{"compound": "Li2TbGa", "space_group": "#225", "system": "temperature: 300", "method": "a constant relaxation time in PBEsol with spin-orbit coupling", "Seebeck coefficient α (no doping, 300 K) [μV/K]": -13}
{"compound": "CaTbBiTe", "space_group": "#123", "system": "temperature: 300", "method": "a constant relaxation time in PBEsol with spin-orbit coupling", "Seebeck coefficient α (no doping, 300 K) [μV/K]": -7}